First-principles data

LC-ωPBE predicts that La2 O4 Se1 Te1 Y2 (space group Amm2) (under biaxial strain of +2% in the (001) plane) has a calculated minimum vertical band gap of 7.459 eV. HSE06 hybrid DFT gives Al1 Cd1 S1 Sb1 (space group R3m) a calculated minimum vertical band gap of 1.044 eV. r2SCAN0+SOC gives Cl4 Cs1 H2 Rb1 (space group I422) a calculated minimum vertical band gap of 7.694 eV. mBJ predicts that Al1 B1 Ga2 N4 (space group P-42m) (shear strain of +1.5% between the [100] and [001] directions) has a calculated minimum vertical band gap of 3.901 eV. GW (G0W0@PBE) gives MgCdZnS3 (space group P1) a calculated minimum vertical band gap of 3.292 eV. HSE06 hybrid DFT predicts that Ag2 Cs1 K1 S4 Zr1 (space group P2) (under biaxial strain of -1.2% in the (010) plane) has a calculated minimum vertical band gap of 3.483 eV. DSH predicts that Hf1 O8 Si1 Ti2 (space group Imm2) (keeping the HfTi2GeO8 lattice) has a calculated minimum vertical band gap of 4.125 eV. Experiment gives unstrained AgAlS2 (chalcopyrite, I-42d) a band gap of 3.13 eV. DD-RSH-CAM predicts that silver aluminium sulfide (AgAlS2) (space group P3m1) (under biaxial strain of -0.75% in the (11-20) plane) has a calculated minimum vertical band gap of 3.297 eV. In experiments on unstrained ZnS (2H, P63mc), the band gap is 3.91 eV (2 K, gap at Gamma). DD-RSH-CAM predicts that wurtzite zinc sulphide (space group P6_3mc) (shear strain of +0.75% between the [0001] and [1-100] directions) has a calculated minimum vertical band gap of 4.144 eV. RS-DDH+SOC gives ordered In0.5Ga0.5S (space group R3m) (keeping the InGaSe2 lattice) a calculated minimum vertical band gap of 1.700 eV. r2SCAN+SOC gives Pb4Cd2Se5Te (space group P-3m1) (+1.5% biaxial strain in the (0001) plane, other dimensions held) a calculated minimum vertical band gap of 0.340 eV. HSE06 hybrid DFT predicts that Br2 I1 Tl1 (space group C2/m) has a calculated minimum vertical band gap of 2.814 eV. DD-r2SCANH predicts that SrSWO6 (space group P3) has a calculated minimum vertical band gap of 6.043 eV. DFT (PBEsol) predicts that ordered Sn0.25Si0.75 (space group Pmmn) (under biaxial strain of -1.5% in the (010) plane) (remark: doubtful: the gap is so narrow that the bands may be crossed or inverted) has a calculated minimum vertical band gap of 0.219 eV. GW (G0W0@r2SCAN) predicts that Ge3 O2 Se4 (space group P1) (under biaxial strain of +1.2% in the (010) plane) has a calculated minimum vertical band gap of 2.816 eV. PBE0-1/3 gives Au1 Cd1 Na1 S2 (space group P3m1) a calculated minimum vertical band gap of 1.117 eV. vdW-DF2 predicts that Al2 Ga1 N1 P2 (space group Imm2) has a calculated minimum vertical band gap of 0.669 eV. HSE06+D3(BJ) gives Te2Se (space group P63mc) (at 3 GPa) a calculated minimum vertical band gap of 0.588 eV. r2SCAN meta-GGA predicts that Be1 Se2 Te3 Zn4 (space group Cm) (under 3 GPa) has a calculated minimum vertical band gap of 1.877 eV. DFT-LDA gives Cd1 Cs1 Na1 S2 (space group I-4m2) a calculated minimum vertical band gap of 1.667 eV. HSE06 hybrid DFT gives As1 Ca2 Mg1 P1 (space group Cmc2_1) (under biaxial strain of +2.4% in the (010) plane, other dimensions fixed) a calculated minimum vertical band gap of 2.256 eV. DD-PBE0 gives Ba1 Ga2 Te4 (space group Cccm) a calculated minimum vertical band gap of 1.473 eV. HSE06 hybrid DFT predicts that Rb3RhH6 (space group Fm-3m) (-0.8% uniaxial strain along [110]) has a calculated minimum vertical band gap of 4.599 eV. HSE06 hybrid DFT gives Ga4 N1 P3 (space group P-4m2) a calculated minimum vertical band gap of 1.372 eV.